RPBE gives the vacancy-hydrogen pair (Vac_Ti–Hᵢ) in Si2 Ti1 (Fddd) (with a the shortest axis and c the longest) (remark: not checked against measurements) a formation energy relative to that of H's most stable site (extreme Ti-rich limit, where a native defect costs no energy) of 3.55 eV, a formation energy relative to that of H's most stable site (extreme Si-rich limit, where a native defect costs no energy) of 0.18 eV and a formation energy relative to that of H's most stable site (chemical potentials midway between their two extremes) of 1.87 eV.
PBEsol gives off-center H_Al in Al3 Sc1 (Pm3̄m) (remark: not checked against measurements) a formation energy relative to that of H's most stable site (extreme Al-rich limit, where a native defect costs no energy) of 1.27 eV.